{"formula": "PdGeS", "sg": "No. 29", "xc": "Boltzmann equation in r²SCAN", "share of the lattice thermal conductivity that is tunnelling between modes at 300 K by the Boltzmann equation in r2SCAN [%]": 0.41, "ratio of the best direction's lattice thermal conductivity to the worst's at 300 K by the Boltzmann equation in r2SCAN": 1.32, "lattice thermal conductivity in its worst direction at 300 K by the Boltzmann equation in r2SCAN [W/(m K)]": 14.74, "mean width of the phonons, as a share of their frequency, at 300 K by the Boltzmann equation in r2SCAN [%]": 0.43, "mean lattice thermal conductivity in r2SCAN at 300 K [W/(m K)]": 17.37}
{"formula": "Ta₂Te", "sg": "No. 129", "xc": "r²SCAN+rVV10", "exfoliation energy [meV/Å²]": 32.8}
{"formula": "Sc₂YS₃", "sg": "No. 164", "xc": "anisotropic Eliashberg theory in r²SCAN", "superconducting temperature by anisotropic Eliashberg theory in r2SCAN [K]": 7.2}
{"formula": "Mn₃TeO₆ (manganese orthotellurate)", "sg": "No. 148", "case": "(0001) slab", "xc": "r²SCAN+U", "remark": "may be polar", "surface energy [J/m2]": 0.99}
{"formula": "PdNiTe", "sg": "No. 62", "xc": "r²SCAN+rVV10", "volume [Å³/atom]": 16.4}
{"formula": "CaCu5-type Fe₅Gd", "sg": "No. 191", "xc": "DFT (r2SCAN)", "net moment [μB/atom]": 0.85, "measured": "saturation moment per atom = 0.833 μB (hexagonal)"}
{"formula": "chalcopyrite silver gallium selenide", "case": "temperature: 900, bands: hse06, doping: 19", "xc": "r²SCAN's bands fitted to HSE06's (with spin-orbit coupling)", "band gap of the bands used, in HSE06 with spin-orbit coupling, negative for an overlap [eV]": 1.35}
{"formula": "AgIn2AsTe2", "sg": "I-4m2", "xc": "G0W0@r²SCAN", "complexity factor of the holes by G0W0": 0.6, "hole mass by G0W0, in the lightest direction [mₑ]": 0.33, "hole mass by G0W0, in the heaviest direction [mₑ]": 0.58, "assured complexity factor of the holes by G0W0": 0.6, "assured density-of-states mass of the holes by G0W0 [mₑ]": 0.27}